a mean-field microkinetic model on RPBE//rev-vdW-DF2 (worse than guessing on published processes) gives thermal atomic layer deposition of molybdenum on Mo(110) from alternating pulses of CpMo(CO)3H and NH₃ (doses: 10 Pa for 2 s then 100 Pa for 10 s, with 5 s purges) (remark: this model missed its lab check; the model has no sink for the precursor's carbon, so any that stays limits growth; no growth of Mo, with solid C favoured; that may be false, as this functional puts deposition too far uphill; the precursor alone deposits more if its residues can form a compound) a net growth per cycle (GPC) of Mo at 300 °C of 0.00 atoms/nm².